TiGeO4 (space group No. 65), neutral interstitial H (H_i), calculated in a cell of 24 atoms by DFT-HSE06 (remark: doubtful: a hybrid seldom loses a moment, so this one has probably kept a false state from its start) -> calculated largest gap near EF 2.843 eV, calculated energy of the lowest unoccupied state relative to the highest occupied state 0.000 eV, cell spin magnetic moment 0.000 Bohr magnetons, maximum local spin moment 0.000 Bohr magnetons
Ca2Zn2SO3 (space group No. 25) by DFT-PBEsol -> volume 13.7 A^3/atom
BiInSe3 (space group Pnma), (010) surface, 8.2 Å film by DFT-r2SCAN -> surface formation energy 0.30 J/m2
Sc2TiNbGe2(0 0 1) (space group No. 115), 14.6 Å thin film by DFT (LDA) (remark: doubtful: it includes the strain energy of another functional's geometry) -> surface formation energy 1.11 J/m2
Co2AuSn (space group No. 47), +1% (100) epitaxial strain, {110} in tetragonal indexing by DFT-r2SCAN -> near-Fermi-level density of states (DOS, window half-width ≈ 0.4 eV) 0.810 states/eV per atom, spin polarisation near the Fermi level -54.40 %, maximum local spin moment 1.589 Bohr magnetons
SrLa5Ag6(0 1 0) (space group No. 65), 8.0 Å thin film by SOGGA -> near-Fermi-level density of states (DOS, window half-width ≈ 0.2 eV) 1.161 states/eV per atom
β-CuI (space group No. 164) by v2-sregTM -> calculated minimum direct band gap 1.848 eV [experiment: CuI (sphalerite, F-43m): band gap 2.95 eV (298 K, direct)]
La2Pd4As3Te (space group No. 115) by HSEsol -> near-Fermi-level density of states (DOS, window half-width ≈ 0.4 eV) 0.364 states/eV per atom
Ir4Co(1 1 0) (space group No. 87), 8.4 Å thin film by DFT-r2SCAN (remark: doubtful) -> WF 5.16 eV
Pb3Cd5S6Te2 (space group No. 8), neutral vacant Cd site (VCd) (site 4 of 5), 32-atom host supercell, chemical potentials taken from the elemental phases by r2SCAN+SOC (remark: doubtful: it includes the strain energy of another functional's geometry) -> formation energy 1.78 eV
Ca2Pt4Ga3Al (space group No. 115), neutral vacant Pt site (VPt) (site 2 of 3), calculated in a cell of 30 atoms by HISS -> near-Fermi-level density of states (DOS, window half-width ≈ 0.4 eV) 0.356 states/eV per atom
AgNiTe2 (space group No. 166), Pb at the Ag position (PbAg), 1/7 substitution by DFT-HSE06 -> near-Fermi-level density of states (DOS, window half-width ≈ 0.4 eV) 0.460 states/eV per atom
AgCu (space group P21/m), (001) surface, 12.0 Å film by PET-OMat-S (machine-learned potential) -> surface formation energy 1.05 J/m2
BaSrLi2Bi2Te6 (space group No. 6) by WC (remark: doubtful: it includes the strain energy of another functional's geometry) -> ΔE_mix vs. P21/m BaLiBiTe3 and P21/m SrLiBiTe3 2.489 meV/atom
TiPt3SSe7 (space group No. 8) by HSE06+D3(BJ) -> calculated largest gap near EF 0.313 eV, calculated energy of the lowest unoccupied state relative to the highest occupied state 0.313 eV
LaSc5Al4 (space group No. 123) by DFT-r2SCAN -> a 3.366 angstrom, lattice parameter c 18.97 angstrom, density 3.646 g/cm^3, average nearest-neighbor distance 2.966 angstrom, smallest interatomic separation 2.918 angstrom